We ran r2SCAN+rVV10 with HSE06 band edges on Fm-3m TiC(100) on Pnma Ca2Si(100) (remark: this method failed a lab check: a barrier's change between two metals on one substrate) and found that its Schottky barrier to the conduction band is 0.81 eV and its Schottky barrier to the valence band is -0.13 eV.

We ran r2SCAN with HSE06 band edges on a ScNi₂/ZnO (0001̄) Schottky junction (remark: this method failed its lab check) and found that its Schottky barrier to the conduction band is -0.15 eV and its Schottky barrier to the valence band is 2.65 eV.

When a PtTe₂/diamond (110) Schottky junction is calculated with r2SCAN with HSE06 band edges (remark: this method failed its lab check), the Schottky barrier to the conduction band is 4.28 eV and the Schottky barrier to the valence band is 1.02 eV.

We ran r2SCAN with HSE06 band edges on ScSn2 on InP(001) (remark: this method failed its lab check) and found that its Schottky barrier to the conduction band is 0.27 eV and its Schottky barrier to the valence band is 1.07 eV.

We ran r2SCAN+rVV10 with HSE06 band edges on Fm-3m LaH2(110) on Pnma CaSc2O4(001) (remark: this method failed a lab check: a barrier's change between two metals on one substrate) and found that its Schottky barrier to the conduction band is 0.57 eV and its Schottky barrier to the valence band is 4.62 eV.

When a LaPt₅/6H-SiC (0001) Schottky junction is calculated with r2SCAN with HSE06 band edges (remark: this method failed its lab check), the Schottky barrier to the conduction band is 1.47 eV and the Schottky barrier to the valence band is 1.44 eV.

When a NiSi₂/Si (111) Schottky junction, with Ge segregation is calculated with r2SCAN with HSE06 band edges (remark: this method failed its lab check), the Schottky barrier to the conduction band is 0.59 eV and the Schottky barrier to the valence band is 0.53 eV.

When a TaN/InP (110) Schottky junction is calculated with r2SCAN with HSE06 band edges (remark: this method failed a lab check: a barrier's change between two contacts on one III–V crystal; this method failed a lab check: a barrier's change between two nitrides or other such compounds on Si or Ge), the Schottky barrier to the conduction band is 0.29 eV and the Schottky barrier to the valence band is 1.05 eV.

When wolframite-type ZnWO₄ (010) covered by W (110) is calculated with r2SCAN+rVV10 with HSE06 band edges, the Schottky barrier to the conduction band is 0.33 eV.

We ran r2SCAN+rVV10 with HSE06 band edges on I4/mmm TiGa3(001) on I-4 Cu2ZnGeTe4(001) (remark: this method failed a lab check: a barrier's change between two metals on one substrate) and found that its Schottky barrier to the conduction band is 0.04 eV and its Schottky barrier to the valence band is 0.35 eV.

When 1L-ZrS₂/graphite is calculated with r2SCAN+rVV10 with HSE06 band edges (remark: this method failed a lab check: a barrier's change between two contacts, against spectra), the Schottky barrier to the conduction band is 0.253 eV and the Schottky barrier to the valence band is 1.733 eV.

When cubic Ir (100) on top of tetragonal InGaP₂ (112) [zincblende (110)] is calculated with r2SCAN+rVV10 with HSE06 band edges (remark: this method failed a lab check: a barrier's change between two metals on one substrate), the Schottky barrier to the conduction band is 0.49 eV and the Schottky barrier to the valence band is 1.29 eV.